crystal	symmetry	functional	result
Rb2Nb3Tc3Te6	Pm	r²SCAN	decomposition energy ΔEd (compound minus competing phases) 42 meV atom⁻¹; E_coh 4.47 eV/atom
MgOs₂P₂	I4/mmm, tetragonal	r²SCAN	decomposition energy ΔEd (compound minus competing phases) 65 meV atom⁻¹; Fermi-level density of states 0.31 per eV per atom
SrLaCoO₄	C2, monoclinic	r2SCAN+U	decomposition energy ΔEd (compound minus competing phases) 7 meV atom⁻¹
Ca₂PoBr₂	R3̄m, rhombohedral	rev-vdW-DF2	decomposition energy ΔEd (compound minus competing phases) 21 meV atom⁻¹
P₄S₁₆	P1̄, triclinic	r2SCAN+D4	decomposition energy ΔEd (compound minus competing phases) 42 meV atom⁻¹
Al₇CrO₁₀(OH)₄	P1, triclinic	r2SCAN+U	decomposition energy ΔEd (compound minus competing phases) 40 meV atom⁻¹
MnPdAs	P4/nmm, tetragonal	r²SCAN	decomposition energy ΔEd (compound minus competing phases) 37 meV atom⁻¹; Fermi-level density of states 0.29 per eV per atom
K₂NiP₂	Cmcm, orthorhombic	r²SCAN	decomposition energy ΔEd (compound minus competing phases) -37 meV atom⁻¹
Ag₅Fe₃Al₂S₁₀	Pm, monoclinic	r²SCAN	decomposition energy ΔEd (compound minus competing phases) 29 meV atom⁻¹; E_coh 3.85 eV/atom
Sc₃AlO	Pm3̄m, cubic	GGA-PBE	decomposition energy ΔEd (compound minus competing phases) -64 meV atom⁻¹
C₃H₂N₂Cl₁₂	P1, triclinic	r2SCAN+D4	decomposition energy ΔEd (compound minus competing phases) 133 meV atom⁻¹
Sc2Ti3B4N3	P-3m1	GGA-PBE	decomposition energy ΔEd (compound minus competing phases) 23 meV atom⁻¹
H₂Cl₂O₅	P1, triclinic	r2SCAN+D4	decomposition energy ΔEd (compound minus competing phases) 175 meV atom⁻¹
Ba₄Bi₂S	P2₁/c, monoclinic	GGA-PBE	decomposition energy ΔEd (compound minus competing phases) 45 meV atom⁻¹
HfIrGe	P6̄2m, hexagonal	r²SCAN	decomposition energy ΔEd (compound minus competing phases) 10 meV atom⁻¹
Rb₅Nb₄VO₁₅	P1, triclinic	r2SCAN+rVV10	decomposition energy ΔEd (compound minus competing phases) 36 meV atom⁻¹